Within HSE, the Nb4AlGeC2(11-20) surface [P-6m2] (4.7 Å thin film) (remark: doubtful) is found to have a density of states within about 0.2 eV of the Fermi energy of 0.260 states/eV per atom.

the Y6Au5Sn(010) surface [Cmmm] (22.8 Å thin film) was studied in LDA, where its density of states within about 0.2 eV of the Fermi energy equals 0.691 states/eV per atom.